MoCl5 adsorbed on α-cristobalite SiO2(101) slab with 4.9 Si-H terminations per nm² of surface (1.63 nm² cell) was studied in r2SCAN+rVV10, where its change in the cell's dipole moment on adsorption (positive if its positive end points outward) equals -0.10 e Å, its zero-point correction to the adsorption energy equals 0.01 eV and its harmonic entropy of adsorption (250 °C, 1 bar) equals -169 J/(mol K).